Computed values

[DD-PBE0 on HSE06 geometries] A-type La₂O₃, hydrogen–zirconium complex (Hᵢ–Zr_La), charge +1, spin 1/2, about C1 symmetry, nucleus: La with 7 O at 2.34 to 2.84 Å, 4.78 Å from the atom with the most spin (remark: hardly checked against measurements for such a metal; this charge is never the stable one; the isotropic part lacks core polarization): ¹³⁹La Fermi contact hyperfine coupling = 43.2 MHz, anisotropic ¹³⁹La hyperfine coupling constant b (A∥ = a + 2b) = -0.76 MHz